First-principles data

Crystal & Space group & System & Functional & Remark & Result \\
\hline
O interstitial in amorphous In-Ga-Zn-O (In:Ga:Zn = 3:1:1) & - & site with a peroxide local minimum at q = 0, O–cation distances 2.11 Å (In) and 2.11 Å (In) at one end, 2.06 Å (Zn) and 2.15 Å (In) at the other & HISS & a learned potential made the glass; not checked against measurements, and a related check on crystals missed; one site in one model & (-2/0) transition level below the conduction band 1.17 eV; (-2/0) transition level above the valence band 1.94 eV \\
monoclinic HfO2 & P21/c & Ir on Hf's site, net spin 3 μB at charge +2 and 2 μB at charge +1, in a metastable form at charge +1 & DD-r2SCAN & the spin is unsure; the host also self-traps holes; such values missed their lab check & vertical emission energy for recombination of a valence band hole with the defect in charge state +1 0.44 eV; vertical excitation energy from the VBM to the defect level, initial charge state +2 2.15 eV \\
the reaction CH3C(C)O* + O* → CH2C(C)O* + OH* on Mo(110) & - & - & rev-vdW-DF2 & - & C-H separation at the saddle point for the dissociating bond 1.59 Å; H–O distance in the transition state, forming bond 1.12 Å; transition-state imaginary-mode wavenumber with immobile slab atoms, sign dropped 898 1/cm; net atomic Bader charges summed over the adsorbate in the transition state -2.26 e; change in forward activation energy on including zero-point energy -0.13 eV \\
N2 substituting for S in freestanding monolayer 2H-WS2 & - & - & r2SCAN+rVV10 & the same atoms are lower as another defect; not checked against measurements & neutral formation energy from N2 gas and α-S 3.34 eV \\
NiCl2 (10-14) & - & reaction Ni* + 2 Cl* + CH3SH(g) → Ni vacancy + NiCl(SCH3)(g) + HCl(g) at a top Ni atom (originally bonded to 5 Cl), A = 1.44 nm² per surface cell & ωB97M-V//r2SCAN+rVV10 & r2SCAN+rVV10 missed its lab check on which materials etch & overall energy of reaction per atom etched 3.95 eV \\
reaction GeF(NH2)3(g) + e⁻ → Ge(NH2)3⁺(g) + F⁻(g) + e⁻ & - & - & B2GP-PLYP-D3(BJ)//ωB97X-D3(BJ) & not checked against measurements & minimum energy thermochemically required for the reaction at 0 K 8.27 eV \\
fluorinated In2O3(111) surface of the bixbyite phase at a F coverage of 3.4 nm⁻² & - & reaction In* + 3 F* + 2 SiI4(g) → In vacancy + InFI2(g) + 2 SiFI3(g) at a top In atom (originally bonded to 3 O and 3 F), A = 1.78 nm² per surface cell & RPBE//r2SCAN+rVV10 & r2SCAN+rVV10 missed its lab check on which materials etch & overall energy of reaction per atom etched 1.04 eV \\
a-Al2O3 between two TiN(001) contacts (5.2 extra O/nm²) & - & Al atom (bonded to 5 O at 1.78 to 2.09 Å; 2.1 Å from the defect's centre; 3.8 Å into the amorphous Al2O3 from the electrode's outer plane) at interstitial H (2.5 Å into the amorphous Al2O3 from the electrode's outer plane) in a stack & LAK ΔSCF on r2SCAN geometries & atoms' shifts narrowly missed their lab check; one small model of the interface; the stack has a lower, rebuilt form; the oxide's binding energies are probably too high & Al 2p binding energy relative to the Fermi level, calibrated to one measured line 74.75 eV \\
bare C54-TiSi2(001) & - & surface Si atom (bonded to 2 Si and 4 Ti; 0.1 Å below the surface's top heavy atom; one of 16 alike) & RPBE ΔSCF on r2SCAN+rVV10 geometries & its lab check passed, but had no case like this; the thin slab distorts; the surface is metastable, as it has a lower form & Si 2p3/2 binding energy (referenced to the Fermi level, calibrated to one measured line) 99.13 eV; Si 2p3/2 binding energy shift relative to the substrate peak 0.05 eV \\
wurtzite GaN with Gd on 41.7% of the cation sites & - & stress-free, one quasi-random Ga28Gd20N48 cell & LDA & the same calculation in r2SCAN+rVV10 missed its lab check & ε∞ perpendicular to c 6.94; εzz^∞ (z ∥ c) 6.94 \\
polar orthorhombic (Pca21) ZrO2 with Ta on 6.25% of the cation sites and N on 3.12% of the anion sites & - & stress-free, one quasi-random Zr30Ta2O62N2 cell, single domain, axis 1 the long one and 3 along the polarization as counted from fluorite & PBEsol & not checked against measurements & piezoelectric strain constant d33 -2.1 pm/V; piezoelectric strain constant d31 -3.0 pm/V; piezoelectric strain constant d32 -3.1 pm/V; piezoelectric strain constant d15 -3.9 pm/V; piezoelectric strain constant d24 10.1 pm/V; effective piezoelectric coefficient d33,f of a clamped film along c -4.02 pm/V \\
isolated system of one neutral helium atom and one neutral rubidium atom & - & b = 0 trajectory on the lowest electronic state found, as a function of relative translational energy & scalar-relativistic Hartree-Fock & not checked against measurements & minimum approach distance at an energy of 1 eV 1.996 Å; minimum approach distance at an energy of 3 eV 1.667 Å; minimum approach distance at an energy of 10 eV 1.308 Å; minimum approach distance at an energy of 30 eV 0.962 Å; minimum approach distance at an energy of 100 eV 0.644 Å; minimum approach distance at an energy of 300 eV 0.4308 Å \\
Al(O2CH)2 + rearranged O2CH⁺ + 2e⁻ channel in the electron ionization of gas-phase Al(O2CH)3 & - & - & PBE0-D3(BJ)//ωB97X-D3(BJ) & not checked against measurements & minimum energy thermochemically required for the reaction at 0 K 13.36 eV \\
the gas-phase dissociative electron attachment e⁻ + InCl2(Me-amd) → InCl2⁻ + Me-amd & - & Me-amd: N,N'-dimethylacetamidinato & ωB97M-V//ωB97X-D3(BJ) & not checked against measurements & minimum energy thermochemically required for the reaction at 0 K 0.22 eV \\
decomposition of adsorbed SiCl3OC(CH3)(CHC(CH3)(O)) to adsorbed SiCl2OC(CH3)(CHC(CH3)(O)) and an adsorbed chlorine atom on the silicon-terminated (011) surface of IrSi (indexed with b < a < c) & - & - & harmonic transition-state theory on optB88-vdW//rev-vdW-DF2 & the same calculation in rev-vdW-DF2 missed its lab check on barriers & log10 kb (s⁻¹ per site, unit coverages) at 300 °C -4.1; log10 of the reactive sticking coefficient at 300 °C 0.0 \\
reaction Ir(EtCp)(chd)(g) + 13 NH3(g) → Ir(s) + 13 HCN(g) + 43/2 H2(g) & - & chd: 1,3-cyclohexadiene & ωB97M-V with measured sublimation enthalpies & this method missed its lab check & reaction enthalpy at 298 K 23.70 eV \\
gas-phase dissociation Ir(C5Me5)(CO)2 → Ir(C5Me5)(CO) + CO & - & - & r2SCAN-D4//ωB97X-D3(BJ) & not checked against measurements; a ground state's spin is unsure & bond dissociation energy D_0 3.01 eV \\
CHF2CF2⁻ + CHF2⁺ ion-pair channel of gas-phase CHF2CF2CHF2 under electron impact & - & parent molecule: 1,1,2,2,3,3-hexafluoropropane & r2SCAN-D4//ωB97X-D3(BJ) & not checked against measurements & minimum energy thermochemically required for the reaction at 0 K 11.03 eV \\
Si & - & substitutional sulfur neighboring interstitial chlorine, μ_tot(q = +1) = 0 μB, μ_tot(q = 0) = 1 μB & DD-r2SCAN & it has rearranged away from the named sites; such values missed their lab check & E_rel (q = +1, from the q = 0 geometry) 0.43 eV \\
AlSb & - & interstitial boron, Δμi = 0 for all elements, relative to the elemental phases & HSE06 & a lower state may be missing; the guest may have taken a host atom's site; not checked against measurements & energy of defect formation with the Fermi level at the gap centre 4.37 eV; lowest-formation-energy charge state at midgap 1 e; E_f(q = +1, EF = E_VBM) 3.49 eV \\
gaseous WF3Cl2⁺ & - & singlet, cation of: dichlorotrifluorotungsten & ωB97X-D3(BJ) & - & Hirshfeld charge on W 0.98 e; lowest Hirshfeld partial charge on any F atom -0.11 e; highest q_Hirshfeld among the F atoms -0.08 e; Hirshfeld charge q(Cl) per atom 0.15 e \\
gas-phase reaction Hf(NMe2)2(OH)2 → Hf(NMe2)2(OH) + OH & - & - & r2SCAN-D4//PBE0-D3(BJ) & not checked against measurements & bond dissociation enthalpy (BDE) at 298 K 529.5 kJ mol⁻¹ \\
a-In-Zn-O (cation ratio In:Zn = 5:1) & - & O atom (bonded to 3 In; 3.01 Å from the defect) at an O vacancy holding one H (charge -1; as H on metal; the missing O was bonded to 3 In; nearest metals In at 1.9 Å, In at 2.0 Å, In at 2.4 Å, In at 2.7 Å and Zn at 4.0 Å) & HSE06 on r2SCAN geometries & such values missed their lab check; a learned potential made the glass; the structure isn't a minimum in HSE06; it may ionize in a larger cell; metals trap two of the electrons, and in HSE06 such forms are almost never as stable as charge +1 & C_Q(¹⁷O) 4.54 MHz \\
bare TiO2-terminated tetragonal SrTiO3(001) & - & etch step NF3(g) → F (on 1 Ti) + NF2 (on 1 Ti), where the NF2 is held only through its F, with no bond from its N to the surface (NF3 breaking its N-F bond), A = 1.21 nm² per surface cell & r2SCAN+rVV10 & - & atomic charge of the reacting Ti atom at the transition state from Bader analysis 2.34 e; atomic charge of the reacting O atom at the transition state from Bader analysis -1.23 e; atomic charge of the reacting N atom at the transition state from Bader analysis 0.83 e; atomic charge of the reacting F atom at the transition state from Bader analysis -0.48 e \\
(001) MgO/BeO superlattice in the rock-salt structure & - & alternating blocks of 7 and 1 cation layers, unstressed cell, SG P21 & r2SCAN+rVV10 & not checked against measurements; functionals give different space groups & effective coordination number of Be 2.9; maximum displacement d_max of Be from its ideal site 0.61 Å; maximum displacement d_max of O from its ideal site 0.32 Å \\
barium-doped ZrO2, antipolar orthorhombic phase (Pbca), 3.12% of cation sites doped, 1.56% of oxygen sites vacant as compensation & - & fully relaxed, single Zr31BaO63 SQS & r2SCAN+rVV10 & not checked against measurements & computed E_gap (counting any defect levels) 4.25 eV \\
amorphous Al2O3 film surface with an areal OH density of 7.2/nm² & - & reaction O-[C4H12NSi]* + AlMe3 → O-AlMe2* + [C4H12NSi]Me (AlMe3 = trimethylaluminium) at a full inhibitor layer of bis(dimethylamino)dimethylsilane (bound by SiMe2(NMe2)2 + H* → SiC4H12N* + C2H7N; 1.8 per nm²), less one molecule per cell,, A = 1.11 nm², P = 10 Pa & transition-state theory on rev-vdW-DF2//r2SCAN+rVV10 & not checked against measurements; from a constrained structure, not a true saddle; one patch of a glass that a learned potential made; other bonds change too; the slab has a lower form; with estimated vibrations & log10 of the net rate per site in s⁻¹ at 150 °C, ignoring competing reactions -2.9; log10 of the net rate per site in s⁻¹ at 250 °C, ignoring competing reactions -0.4; log10 of the net rate per site in s⁻¹ at 350 °C, ignoring competing reactions -0.5 \\
gas-phase DEA pathway of ZrF4(OH2) with ZrF4⁻ as the ionic fragment and H2O as the neutral fragment & - & - & PBE0-D3(BJ)//ωB97X-D3(BJ) & not checked against measurements & minimum energy thermochemically required for the reaction at 0 K 0.09 eV \\
WSi2 & No. 139 & freestanding (110) thin film (t = 1.82 nm), 8 monolayers & PBEsol + non-self-consistent spin-orbit coupling on rescaled r2SCAN geometries & - & g(EF), electronic density of states per atom at the Fermi level 0.407 states/(eV atom) \\
W & Im-3m & in shear on (001) along [100], other stresses relaxed & r2SCAN & - & lowest vibrational frequency of a small supercell strained 23.7% in shear (rigid translations removed, imaginary shown as negative) 2.12 THz \\
reaction Rh(acac)(CO)2* + O* → Rh(CH3C(O)CHC(CH2)O)(CO)2* + OH* on Rh(111) precovered with 5.1 O per nm² & - & 1.57 nm² cell, acac: acetylacetonate & optB88-vdW//rev-vdW-DF2 & the same calculation in rev-vdW-DF2 missed its lab check on clean surfaces' barriers; the clean surface's cell may differ in width & TS energy shift, covered minus clean surface, gas-referenced 1.30 eV \\
Mo(CO)2 adsorbate on the Si termination of hexagonal MoSi2(10-11) & - & - & RPBE//rev-vdW-DF2 & the same calculation in rev-vdW-DF2 missed its lab check; the surface itself rearranges & formation energy relative to Mo(s), CH4(g), H2O(g) and H2(g) 3.72 eV \\